Calculated properties

* transition state of the gas-phase silylation Co(Me-amd)2 + SiH4 → Co(Me-amd)(SiH3) + HMe-amd, quartet path; HMe-amd: N,N'-dimethylacetamidine, Me-amd: N,N'-dimethylacetamidinate: ωB97X-D3(BJ) imag. freq. (abs. value) 1366 cm^-1, r_Co–H (extra reactant–reactant bond) 1.83 Å, MBO(Co–H) for the additional bond between reactants 1 and 2 0.23, overall charge on the first reactant's atoms by Hirshfeld (stockholder) partitioning 0.08 e, net spin population on the first reactant fragment 2.92
* transition state of the gas-phase protolysis Pt(MeCp)(CH3)2Cl + HCl → Pt(MeCp)(CH3)Cl2 + CH4, reaction step 2 of 2 on the singlet potential energy surface: ωB97X-D3(BJ) imag. freq. (abs. value) 126 cm^-1, r_Pt–H (extra reactant–reactant bond) 2.07 Å, MBO(Pt–H) for the additional bond between reactants 1 and 2 0.17, overall charge on the first reactant's atoms by Hirshfeld (stockholder) partitioning 0.58 e